Simulation summary

* pristine α-Al2O3(0001), surface Al atom (bonded to 3 O, and to C of the adsorbate; 0.3 Å above the adsorbate-free surface's top heavy atom) beside intact adsorbed Pt(MeCp)Me3, adsorbed at an areal density of 0.73/nm²: r2SCAN on r2SCAN+rVV10 geometries ground-state Bader charge of Al 2.45 e, net Bader charge of the core-ionized aluminum atom, core-hole charge included 2.81 e